Calculated properties

tetragonal K4AgCl6 in P4/mnc by hybrid DFT (HSE06) => largest magnitude of the magnetisation integrated over one Ag-centred atomic sphere 0.40 μ_B, largest magnitude of the magnetisation integrated over one Cl-centred atomic sphere 0.14 μ_B
Cs2NiBr5 in I4mm by hybrid DFT (HSE06) => largest magnitude of the magnetisation integrated over one Ni-centred atomic sphere 1.22 μ_B
Na3Ce2Cl8 in C2/m by hybrid DFT (HSE06) => largest magnitude of the magnetisation integrated over one Ce-centred atomic sphere 1.34 μ_B
monoclinic Ba2CaF8 in Cm by hybrid DFT (HSE06) => largest magnitude of the magnetisation integrated over one F-centred atomic sphere 0.56 μ_B
fresnoite-type (NH4)2V3O8 by hybrid DFT (HSE06) => largest magnitude of the magnetisation integrated over one V-centred atomic sphere 0.68 μ_B
orthorhombic SrMg2TcN4 in Pmn21 by hybrid DFT (HSE06) => largest magnitude of the magnetisation integrated over one Tc-centred atomic sphere 0.47 μ_B
monoclinic Li2ScOsO6 in P21/c by hybrid DFT (HSE06) => largest magnitude of the magnetisation integrated over one Os-centred atomic sphere 0.45 μ_B
monoclinic LaPd2F8 in C2/m by hybrid DFT (HSE06) => largest magnitude of the magnetisation integrated over one Pd-centred atomic sphere 0.38 μ_B
monoclinic Na2AgCeBr6 in C2 by hybrid DFT (HSE06) => largest magnitude of the magnetisation integrated over one Ce-centred atomic sphere 0.99 μ_B
monoclinic Na2InTiS4 in P2/m by hybrid DFT (HSE06) => largest magnitude of the magnetisation integrated over one Ti-centred atomic sphere 0.82 μ_B
monoclinic Mg2MnTa2O8 in C2/c by hybrid DFT (HSE06) => largest magnitude of the magnetisation integrated over one Mn-centred atomic sphere 4.23 μ_B
monoclinic Na2CeVF8 in P2/m by hybrid DFT (HSE06) => largest magnitude of the magnetisation integrated over one V-centred atomic sphere 1.53 μ_B, largest magnitude of the magnetisation integrated over one Ce-centred atomic sphere 0.94 μ_B
MgMn5Ti(PO4)6 in P1 by hybrid DFT (HSE06) => largest magnitude of the magnetisation integrated over one Mn-centred atomic sphere 4.30 μ_B
tetragonal NiPtO4 in I41md by hybrid DFT (HSE06) => largest magnitude of the magnetisation integrated over one Ni-centred atomic sphere 1.12 μ_B, largest magnitude of the magnetisation integrated over one Pt-centred atomic sphere 0.33 μ_B, largest magnitude of the magnetisation integrated over one O-centred atomic sphere 0.24 μ_B
monoclinic K3CuNi2F9 in C2/m by hybrid DFT (HSE06) => largest magnitude of the magnetisation integrated over one Ni-centred atomic sphere 1.74 μ_B, largest magnitude of the magnetisation integrated over one Cu-centred atomic sphere 0.82 μ_B
tetragonal Hg2PaCl5 in I4/mmm by hybrid DFT (HSE06) => largest magnitude of the magnetisation integrated over one Pa-centred atomic sphere 0.60 μ_B
monoclinic Na2MnSiO4(CO3) in P21/m by hybrid DFT (HSE06) => largest magnitude of the magnetisation integrated over one Mn-centred atomic sphere 2.63 μ_B
monoclinic ordered Rb0.5K0.5FeCl4 in C2/m by hybrid DFT (HSE06) => largest magnitude of the magnetisation integrated over one Fe-centred atomic sphere 3.94 μ_B, largest magnitude of the magnetisation integrated over one Cl-centred atomic sphere 0.14 μ_B
rhombohedral Na2V3Br8 in R-3m by hybrid DFT (HSE06) => largest magnitude of the magnetisation integrated over one V-centred atomic sphere 2.59 μ_B
hexagonal Cs2LaF6 in P-62m by hybrid DFT (HSE06) => largest magnitude of the magnetisation integrated over one F-centred atomic sphere 0.22 μ_B
SrMn4O8 in C2/m by hybrid DFT (HSE06) => largest magnitude of the magnetisation integrated over one Mn-centred atomic sphere 3.34 μ_B
CuFe2Cl6 in Cc by hybrid DFT (HSE06) => largest magnitude of the magnetisation integrated over one Fe-centred atomic sphere 3.50 μ_B, largest magnitude of the magnetisation integrated over one Cu-centred atomic sphere 0.62 μ_B, largest magnitude of the magnetisation integrated over one Cl-centred atomic sphere 0.11 μ_B
monoclinic Cs3Ni2Cl8 in C2 by hybrid DFT (HSE06) => largest magnitude of the magnetisation integrated over one Ni-centred atomic sphere 1.79 μ_B, largest magnitude of the magnetisation integrated over one Cl-centred atomic sphere 0.13 μ_B
monoclinic K4PtO4 in C2/m by hybrid DFT (HSE06) => largest magnitude of the magnetisation integrated over one Pt-centred atomic sphere 0.72 μ_B, largest magnitude of the magnetisation integrated over one O-centred atomic sphere 0.35 μ_B